CHCHC(CHC)CHCH + O → CHCHC(CHC)CHC + OH reaction with all species adsorbed on Ni(111)
functional: harmonic transition-state theory on r2SCAN+rVV10//rev-vdW-DF2
remark: the same calculation in rev-vdW-DF2 missed its lab check on barriers
log10 k_fwd (s⁻¹ per site, unit coverages) at 200 °C: 1.0
log10 k_fwd (s⁻¹ per site, unit coverages) at 300 °C: 3.2
log10 k_fwd (s⁻¹ per site, unit coverages) at 400 °C: 4.7
lg(k_rev/s⁻¹) at 300 °C, site-normalised, unit coverages: 3.7

the reaction WOCl4* + SiI3* → WOCl3* + SiClI3* on Si-terminated tetragonal WSi2(112)
functional: harmonic transition-state theory on rev-vdW-DF2
remark: this method missed its lab check on barriers; close to its periodic image, so may depend on the cell's size; the barrier may be far too high, as the path may not begin at the reactant's lowest pose; only an estimate, as no saddle converged; further bonds break past the saddle
log10 k_fwd (s⁻¹ per site, unit coverages) at 200 °C: 1.9
log10 k_fwd (s⁻¹ per site, unit coverages) at 300 °C: 3.8
log10 k_fwd (s⁻¹ per site, unit coverages) at 400 °C: 5.2